According to r²SCAN, BiBaCsTeO<sub>6</sub> [No. 129] has a bulk modulus of 68 GPa.
According to r²SCAN, a neutral In vacancy defect in inverse spinel In<sub>2</sub>CdS<sub>4</sub> [No. 74] has a change in net spin moment caused by a single vacancy of 0.00 μ_B.